Ba2Zn(BO3)2 (space group R-3m) was studied in r²SCAN, where its phonon free energy at 50 K equals 81 meV/atom, its phonon free energy at 100 K equals 79 meV/atom, its phonon free energy at 200 K equals 67 meV/atom, its phonon free energy at 298 K equals 49 meV/atom, its phonon free energy at 600 K equals -42 meV/atom and its phonon free energy at 1000 K equals -214 meV/atom.